clean molybdenum (110) surface, isopropanol adsorbed, 1.12 nm² cell, gas at 10 Pa / transition-state theory on r²SCAN+rVV10 / base-10 logarithm of the equilibrium fractional coverage of the intact adsorbate at 250 °C, without reactions: -1.6